Calculated properties

At the HSE level, the Pd1 Pt1 Sc2(1 1 0) surface (Fm-3m, No. 225) (9.2-Å-thick slab) (remark: doubtful) shows a density of states within about 0.2 eV of the Fermi level of 0.464 states/eV per atom. At the r²SCAN level, the Au1 Ba2 N2(0 1 0) surface (C2/c, No. 15) (6.4-Å-thick slab) shows a surface energy of 0.55 J/m². According to r²SCAN+rVV10, Cl4 Cs2 Cu1 I2 Mn1 (Fmmm, No. 69) has a volume of 30.4 Å³ per atom. At the GGA-PBEsol level, As1 Au1 H1 La1 (P3m1, No. 156) shows a formation energy of -0.84 eV per atom. According to GGA-PBEsol, SnSi5Ge8 (Cm) has a volume of 22.5 Å³ per atom. According to HSE, substitutional Mg in α-Sn (on 1 of 32 sublattice sites) (remark: doubtful) has a density of states within about 0.4 eV of the Fermi level of 0.234 states/eV per atom. At the PBEsol+DMFT level, the Al1 Mn1 Ni1 Ru1(1 1 0) surface (F-43m, No. 216) (8.2-Å-thick slab) shows a computed band gap of 0.00 eV. According to SG4, a sheet of Pb2GeBr6 (P-31m) (1 layer) has an ionization potential of 6.53 eV. According to r²SCAN, the Mg2 Se4 Te1 Zn3(11-20) surface (R3m, No. 160) (6.2-Å-thick slab) has an electron affinity of 3.31 eV. According to rVV10, a (001) film of Ta2Rh2In (about 8 Å thick (on the ordered crystal's own axes), with Nb for the outermost Ta) has a density of states within about 0.2 eV of the Fermi level of 1.350 states/eV per atom. At the MACE-MPA-0 (machine-learned potential) level, Bi1 Sb1 Sc2 (P63/mmc, No. 194) shows a formation energy of -0.82 eV per atom. According to DFT-LDA, Mg substituting for Ca (site 1 of 2) in Ca2Al3Si4 (P21) (1 in 8) has a density of states within about 0.4 eV of the Fermi level of 0.357 states/eV per atom. At the BEEF-vdW level, the In6 Mg1 Ni1 Sr2(10-10) surface (P-3m1, No. 164) (17.9-Å-thick slab) shows a work function of 3.61 eV. According to r²SCAN, a Ni substitutional on Cu in tetragonal CuCr2O4 (I41/amd, No. 141) (on 1 of 4 sublattice sites) (remark: doubtful: the cells may differ in a second way, such as a distortion that only some of them made, so their differences needn't come from the stated change) has a density of states within about 0.4 eV of the Fermi level of 0.420 states/eV per atom and a spin polarisation near the Fermi level of 54.66 %. At the MACE-MPA-0 (machine-learned potential) level, Nb5Co (Cmmm) (remark: without LO-TO splitting) shows a highest zone-center phonon frequency of 226 cm⁻¹. At the r²SCAN+SOC level, Li substituting for Bi in La2BiO2 (I4/mmm) (1 in 5) shows a density of states within about 0.4 eV of the Fermi level of 0.181 states/eV per atom. At the r²SCAN level, the Cu5 Mg4 Zn1(1 1 0) surface (P4/mmm, No. 123) (4.4-Å-thick slab) (remark: doubtful) shows a density of states within about 0.2 eV of the Fermi level of 0.418 states/eV per atom. At the HISS level, the (100) surface of Sr2MnO3Cl (P4/nmm) (9.6 Å film) shows a net magnetic moment of 0.57 μB per atom. At the GGA-PBEsol level, the (110) surface of Rb2CdZn2O4 (C2/m) (9.8 Å film) shows an electron affinity of 2.43 eV. According to r²SCAN+rVV10, a Ge substitutional on Si in Cu2 Hg1 S2 Se2 Si1 (Fmm2, No. 42) (on 1 of 4 sublattice sites) has a substitution energy of 0.72 eV. According to r²SCAN, the Ag2 S2 Se1 Te1(0 1 0) surface (Cmc21, No. 36) (4.2-Å-thick slab) has an ionization potential of 5.30 eV. At the HSE level, the Ge3 Ni2 O8(1 1 0) surface (C2/m, No. 12) (4.9-Å-thick slab) shows a largest spin moment on one atom of 1.706 μB. At the GGA-PBEsol level, a neutral Zn vacancy (4-fold site) in Ag4 In1 Sr2 Zn3 (P-4m2, No. 115) (relative to the pure elements, supercell of 30 atoms) (remark: doubtful: it relaxed to a cell whose proportions differ from the given one's by over 8%) shows a formation energy of 0.81 eV. According to r²SCAN+rVV10, a Cr substitutional on Ge in B2 Ca1 Ge1 O6 (R-3, No. 148) (on 1 of 4 sublattice sites) has a net spin moment of the cell of 2 μB and a largest spin moment on one atom of 1.807 μB. According to r²SCAN+D3(BJ)-ATM, a neutral Ru vacancy (site 2 of 2) in Ru4Pt3 (I4/mmm) (35-atom cell, Ru-rich) (remark: doubtful: it includes the strain energy of another functional's geometry) has a formation energy of 2.37 eV. According to GGA-PBEsol, a neutral Pt-on-Rh antisite defect in Ca6 Pt1 Rh1 (P-31c, No. 163) (relative to the pure elements, supercell of 32 atoms) has a formation energy of -1.20 eV. At the GGA-PBEsol level, the Al3 Ga2 Zr1(0 0 1) surface (C2/c, No. 15) (15.6-Å-thick slab) shows a density of states within about 0.2 eV of the Fermi level of 0.293 states/eV per atom. According to HSE03, a Mn substitutional on Mg in Cu5 Mg1 (P6/mmm, No. 191) (on 1 of 6 sublattice sites) has a density of states within about 0.4 eV of the Fermi level of 0.280 states/eV per atom, a spin polarisation near the Fermi level of -0.89 %, a net spin moment of the cell of 4.609 μB and a largest spin moment on one atom of 4.661 μB. According to DFT-LDA, a neutral As vacancy in As1 F1 O1 (P21, No. 4) (relative to the pure elements, supercell of 36 atoms) has a formation energy of 5.00 eV. According to r²SCAN, BaPdCl4 (Pbcn) has a computed smallest direct gap of 1.546 eV. According to r²SCAN, Zr2GaS4 (P2/m) has a density of states within about 0.4 eV of the Fermi level of 0.312 states/eV per atom. At the GGA-PBEsol level, a Te substitutional on Zn (site 1 of 2) in O8 V2 Zn3 (Cmce, No. 64) (on 1 of 6 sublattice sites) shows a net spin moment of the cell of 1.954 μB and a largest spin moment on one atom of 0.543 μB.